1. MoMgN2 in P6_3/mmc, (11-20) plane strained biaxially by +0.8%: HSE06 calculated smallest direct gap 2.359 eV
2. AlZnSbS in R3m: PBEsol min. optical phonon freq. at Γ (imag. as negative) 53.91 cm^-1, Tr(κL)/3 at room temperature 5.604 W/m-K, κL (⊥ c, 300 K) 5.100 W/m-K, lattice thermal conductivity parallel to c (300 K) 6.610 W/m-K, mean phonon thermal conductivity κph at room temperature, excluding phonon-isotope scattering 5.676 W/m-K